Computed values

| Compound | Space group | Case | Functional | Nearest N–Cu separation [Å] |
|---|---|---|---|---|
| Cu | #225 | pair of substitutional aluminum (replacing copper) and interstitial nitrogen atoms, supercell of 108 sites, pair distance 1.85 Å, 4 shared host neighbours, N with 5 neighbouring Cu | r²SCAN | 1.94 |